Calculations on monoclinic La1 Rb2 Te4 Y1 (P2/m, No. 10) with PBEsol yield a bulk modulus B_0 of 28 GPa.

With r2SCAN, we obtain for tetragonal Ba2 Pt4 Si3 Ta1 (P-4m2, No. 115) a bulk modulus B_0 of 116 GPa.

With PBEsol, we obtain for Sc2Cr2CSi2 (C2/m) (at 12 GPa) an average volume per atom of 13 A^3/atom.

With r2SCAN, we obtain for tetragonal Co3 Nb4 Pt1 Si8 (I-42m, No. 121) a calculated density of 7.149 g/cm^3, a mean NN distance of 2.439 Å, a unit-cell parameter a of 5.100 Å, a c of 17.29 Å and a ⟨d⟩ from the Co site to its 8 NNs of 2.419 Å.